{"compound": "vapor-phase conversion of IrH₃F₃ and BH₃ into IrH₄F₂ and BH₂F by exchange of ligands", "method": "ωB97X-D3(BJ)", "remark": "a species has a lower, rearranged form; a species is a high-lying quartet, not what would really form", "Ir-F distance (reacting bond in the first reactant) [Å]": 1.91, "Ir-F Mayer bond order (reacting bond in the first reactant)": 0.81, "Hirshfeld charge on the Ir in the first reactant [e]": 0.54}